Calculated properties

Within r2SCAN, Na<sub>2</sub>CoAlO<sub>4</sub> (1 1 0) in No. 74 (spin-unpolarized) is found to have a surface energy σ of 0.94 J/m². V<sub>2</sub>MoO<sub>7</sub> in No. 4 was studied in HSE06+D3, where its calculated band-gap energy equals 1.78 eV.